Computed values

Compound & Symmetry & Theory & Result \\
\hline
MnH2I5 & P1 & r2SCAN+U+rVV10 & d$_{NN}$(H–I) 1.72 angstrom; d$_{NN}$(Mn–I) 2.74 angstrom \\
K2YInCl6 & R3 & r2SCAN+SOC & valence-band spin splitting 0.00 meV; spin-orbit-induced spin splitting in the conduction band 46 meV; SOC-induced spin-splitting parameter α (conduction band) 0.34 eV Å \\